First-principles data

According to r2SCAN+U, 1T-Li2MnO2 has a rms displacement at 298 K (Li, c) of 0.093 Å, a rms displacement at 298 K (Li, perpendicular to c) of 0.097 Å, a rms displacement at 298 K (Mn, c) of 0.082 Å, a rms displacement at 298 K (Mn, perpendicular to c) of 0.080 Å, a rms displacement at 298 K (O, c) of 0.078 Å and a rms displacement at 298 K (O, perpendicular to c) of 0.078 Å.